Calculated properties

ωB97M-V//ωB97X-D3(BJ) run on the gas-phase dissociation Zr(NH2)⁻ → Zr⁻ + NH2 (remark: not checked against measurements; an atom's spin-orbit lowering may be too small) finished: fragmentation energy at 0 K = 4.10 eV
detailed balance with unit sticking on optB88-vdW//rev-vdW-DF2 run on CH3C(CH3)C(CH3)CH3_ads on ruthenium (10-11) (remark: the same calculation in rev-vdW-DF2 missed its lab check on binding energies) finished: log10 of the desorption rate constant in s⁻¹ at 200 °C = 2.9, log10 of the desorption rate constant in s⁻¹ at 300 °C = 5.7, log10 of the desorption rate constant in s⁻¹ at 400 °C = 7.5